Compound	Symmetry	System	Theory	Remark	Result
Sn5Ge7	C2, monoclinic	+3% biaxial strain in the (010) plane	GGA-PBEsol	-	strain-induced change in total energy 9.427 meV/atom; mean in-plane stress σ∥ (positive = tensile) 2.093 GPa
δ3-MoN	-	+2.4% biaxial strain in the (0001) plane	PET-MAD-S 1.6 (machine-learned potential)	-	strain-induced change in total energy 14.52 meV/atom; mean in-plane stress σ∥ (positive = tensile) 9.335 GPa
ordered Hf0.75Ti0.25N	Pmm2, orthorhombic	-0.75% uniaxial strain along [001]	r²SCAN	-	strain-induced change in total energy 1.017 meV/atom; axial stress under uniaxial loading (tensile positive) -3.762 GPa
ordered Mo0.5W0.5N	P3m1, trigonal	+0.5% biaxial strain in the (10-10) plane	PET-OMAD-S (machine-learned potential)	-	strain-induced change in total energy 1.066 meV/atom; mean in-plane stress σ∥ (positive = tensile) 3.284 GPa
HfTiCu2Ge2	I4mm	+2.4% biaxial strain in the (110) plane	SevenNet-0 (machine-learned potential)	-	strain-induced change in total energy 10.04 meV/atom; mean in-plane stress σ∥ (positive = tensile) 4.200 GPa
BiSbSeTe2	-	isolated sheet, +1% biaxial strain in its plane	GGA-PBE	-	strain-induced change in total energy 1.413 meV/atom; average in-plane stress (tensile positive) 0.689 N/m
wurtzite GaP	P63mc, hexagonal	+0.75% biaxial strain in the (0001) plane	GGA-PBE	-	strain-induced change in total energy 1.193 meV/atom; mean in-plane stress σ∥ (positive = tensile) 1.354 GPa
hexagonal Laves phase TiFe2	-	+2% biaxial strain in the (11-20) plane	MACE-MPA-0 (machine-learned potential)	-	strain-induced change in total energy 8.401 meV/atom; mean in-plane stress σ∥ (positive = tensile) 5.167 GPa
NbMoCu3Al3	Pm, monoclinic	+3% shear strain between [100] and [010]	PET-MAD-S 1.6 (machine-learned potential)	-	strain-induced change in total energy 4.645 meV/atom; shear stress component 3.566 GPa
rhombohedral Sb	-	+1.2% uniaxial strain along [0001]	GGA-PBE	-	strain-induced change in total energy 0.226 meV/atom; axial stress under uniaxial loading (tensile positive) 0.326 GPa
B20 NiSi	-	+1.6% biaxial strain in the (001) plane	PET-MAD-S 1.6 (machine-learned potential)	-	strain-induced change in total energy 1.119 meV/atom; mean in-plane stress σ∥ (positive = tensile) 1.091 GPa
Ba2F2ClI	P4mm	+1% uniaxial strain along [110]	GGA-PBEsol	-	strain-induced change in total energy 0.363 meV/atom; axial stress under uniaxial loading (tensile positive) 0.436 GPa
MnCoNi2	Pmmm, orthorhombic	-3.6% uniaxial strain along [100], other dimensions held	MEAM (force field)	-	strain-induced change in total energy 15.45 meV/atom; axial stress under uniaxial loading (tensile positive) -12.92 GPa
SiO2	P6422, hexagonal	+1.2% uniaxial strain along [1-100]	non-SCC DFTB (tight binding)	-	strain-induced change in total energy 0.725 meV/atom; axial stress under uniaxial loading (tensile positive) 1.507 GPa
Ti2CN	P4/mmm, tetragonal	+0.8% uniaxial strain along [100]	GFN1-xTB (tight binding)	-	strain-induced change in total energy 0.657 meV/atom; axial stress under uniaxial loading (tensile positive) 2.527 GPa
C15 TaCo2	Fd-3m	+3.6% uniaxial strain along [001], other dimensions held	EAM (force field)	-	strain-induced change in total energy 13.24 meV/atom; axial stress under uniaxial loading (tensile positive) 8.755 GPa
V6Cu2CO	P4/mmm, tetragonal	+3% biaxial strain in the (001) plane, other dimensions held	GGA-PBE	doubtful	strain-induced change in total energy 28.02 meV/atom
CrPb2O5	C2/m, monoclinic	+1.6% uniaxial strain along [100]	GGA-PBEsol	-	strain-induced change in total energy 0.836 meV/atom; axial stress under uniaxial loading (tensile positive) 1.047 GPa
WMo2S6	Cm, monoclinic	-1.5% uniaxial strain along [010]	GFN1-xTB (tight binding)	-	strain-induced change in total energy 1.982 meV/atom; axial stress under uniaxial loading (tensile positive) -2.502 GPa
monoclinic ZrO2	P21/c, monoclinic	+0.8% biaxial strain in the (100) plane	GGA-PBE	-	strain-induced change in total energy 1.545 meV/atom; mean in-plane stress σ∥ (positive = tensile) 2.837 GPa
HfTi3C3N	R3m	-1.5% biaxial strain in the (0001) plane, other dimensions held	PET-OMat-S (machine-learned potential)	-	strain-induced change in total energy 9.296 meV/atom; mean in-plane stress σ∥ (positive = tensile) -9.498 GPa
ZrTiSi4	F222	+1.6% biaxial strain in the (010) plane, other dimensions held	PET-OMat-S (machine-learned potential)	-	strain-induced change in total energy 8.675 meV/atom; mean in-plane stress σ∥ (positive = tensile) 5.350 GPa
NbNO	I41md, tetragonal	+2% uniaxial strain along [110]	PET-OMat-S (machine-learned potential)	-	strain-induced change in total energy 2.586 meV/atom; axial stress under uniaxial loading (tensile positive) 3.086 GPa
BiSbTe3	-	sheet, +1% biaxial strain in its plane	PET-MAD-S 1.6 (machine-learned potential)	-	strain-induced change in total energy 1.130 meV/atom; average in-plane stress (tensile positive) 0.552 N/m